DFT results

Compound & Space group & System & Functional & Result \\
\hline
ordered BiSe$_{0.5}$S$_{0.5}$ & R3m & - & DFT (PBEsol) & formation energy -0.20 eV/atom \\
SrCuBiTe$_3$ & P2$_1$/m & - & DFT (PBEsol) & volume 30.8 Å³/atom \\
HfZr7Si4 & Amm2 & - & PET-MAD-S 1.6 (machine-learned potential) & formation energy -0.83 eV/atom \\
Ge$_3$Si$_2$C & P3m1 & -0.5% biaxial strain in the (10-10) plane & DFT (PBEsol) & volume 18.0 Å³/atom \\